Simulation summary

formula  case  theory  remark  energy relative to 0.75 perovskite SrTiO3 + 0.25 perovskite BaTiO3 [meV per formula unit]
a (001) superlattice of perovskite SrTiO3 and BaTiO3  3 and 1 cation planes in turn, stress-free  r2SCAN+rVV10  not checked against measurements  12.1